{"formula": "aluminum nitride", "case": "Cd at the Al position, charge 0, spin 1/2, about C3v symmetry, nucleus: N with 3 Al at 1.90 Å and 1 Cd at 2.26 Å, with the most spin", "xc": "HSE06", "p-orbital spin population in the atom's PAW sphere [electrons]": 0.388}
{"formula": "bixbyite indium oxide", "sg": "Ia3̄, cubic", "case": "Au at the In position, charge +1, spin 1/2, on the In site with 6 O at a mean 2.18 Å, about Ci symmetry, nucleus: O with 3 In at 2.13 to 2.20 Å and 1 Au at 2.27 Å, 2.27 Å from the atom with the most spin, mean of 2 alike", "xc": "HSE06", "remark": "this charge is never the stable one", "p-orbital spin population in the atom's PAW sphere [electrons]": 0.210}
{"formula": "monoclinic HfO2", "sg": "P21/c", "case": "W on Hf's site next to a vacancy of O, charge 0, spin 1, on the O site with 4 Hf at a mean 2.20 Å, about C1 symmetry, nucleus: O with 1 W at 2.16 Å and 3 Hf at 2.17 to 2.20 Å, 2.16 Å from the atom with the most spin", "xc": "HSE06", "p-orbital spin population in the atom's PAW sphere [electrons]": 0.008}
{"formula": "C-type yttrium oxide", "case": "F-vacancy pair (F_O–Vac_Y), charge -1, spin 1/2, on the Y site with 6 O at a mean 2.28 Å, about C1 symmetry, nucleus: O with 4 Y at 2.26 to 2.32 Å, 2.79 Å from the atom with the most spin", "xc": "HSE06", "remark": "this charge is never the stable one", "p-orbital spin population in the atom's PAW sphere [electrons]": 0.038}
{"formula": "h-boron nitride", "sg": "P6₃/mmc, hexagonal", "case": "C-N pair (C_B–N_B), at the measured lattice, charge 0, spin 1/2, about C1 symmetry, nucleus: N with 1 C at 1.28 Å and 1 B at 1.44 Å, 2.21 Å from the atom with the most spin", "xc": "HSE06", "p-orbital spin population in the atom's PAW sphere [electrons]": 0.036}
{"formula": "alpha-quartz silica", "sg": "P3₂21, trigonal", "case": "Ge-Li pair (Ge_Si–Liᵢ), charge 0, spin 1/2, about C1 symmetry, nucleus: O with 2 Si at 1.61 Å, 3.35 Å from the atom with the most spin", "xc": "HSE06", "remark": "this charge is never the stable one", "p-orbital spin population in the atom's PAW sphere [electrons]": 0.007}
{"formula": "A-lanthanum oxide", "case": "Co at the La position, charge +2, spin 3, about Cs symmetry, nucleus: O with 1 Co at 1.79 Å and 3 La at 2.60 to 2.77 Å, 1.79 Å from the atom with the most spin, mean of 2 alike", "xc": "HSE06", "remark": "a lower, rearranged state exists", "p-orbital spin population in the atom's PAW sphere [electrons]": 0.401}
{"formula": "HfSiO4", "sg": "I41/amd", "case": "P on Si's site next to interstitial H, charge -1, spin 1/2, about C1 symmetry, nucleus: O with 1 P at 1.70 Å and 2 Hf at 2.10 to 2.11 Å, 1.7 Å from the atom with the most spin", "xc": "HSE06", "remark": "this charge is never the stable one", "p-orbital spin population in the atom's PAW sphere [electrons]": 0.044}